Computed values

C₂₀H₁₅AuN₂Sn (C2/c, monoclinic); r²SCAN+rVV10; E_form 0.1 eV atom⁻¹
YHf₂Co₂ (I4/mmm, tetragonal); r2SCAN; E_form -0.1 eV atom⁻¹
NaTi2Cl7 (P21/m); r²SCAN+U+rVV10; E_form -1.9 eV atom⁻¹
La₁₆Ni₈O₃₃ (I4̄, tetragonal); r²SCAN+U; E_form -3.0 eV atom⁻¹
Ca₂Pt₄Ga₃Bi (P4̄m2, tetragonal); r2SCAN; E_form -0.8 eV atom⁻¹
BaYSn (P4/nmm, tetragonal); r2SCAN; E_form -0.7 eV atom⁻¹
TiNi₉Ga₂ (P4/mmm, tetragonal); r2SCAN; E_form -0.3 eV atom⁻¹
Bi₃ScMo₂O₁₂ (C2/c, monoclinic); r2SCAN; E_form -2.1 eV atom⁻¹
CaIn₂Sb₂ (R3̄m, rhombohedral); r²SCAN+rVV10; E_form -0.6 eV atom⁻¹
ScNpMoO₆ (P4₂nm, tetragonal); r²SCAN+U; E_form -3.0 eV atom⁻¹
K₃Pu₃SbSe₈ (R3̄m, rhombohedral); r²SCAN+rVV10; E_form -1.5 eV atom⁻¹
CaPd₆Bi₂ (P3̄m1, trigonal); r2SCAN; E_form -0.4 eV atom⁻¹
Rb₂LiDyCl₆ (P2₁/c, monoclinic); r²SCAN+rVV10; E_form -2.5 eV atom⁻¹
NaPd₅As₂ (Immm, orthorhombic); r2SCAN; E_form -0.4 eV atom⁻¹
Na₂PbGeBr₆ (R3, rhombohedral); r²SCAN+rVV10; E_form -1.2 eV atom⁻¹
Ag₃SnSb (P2₁/m, monoclinic); r2SCAN; E_form 0.1 eV atom⁻¹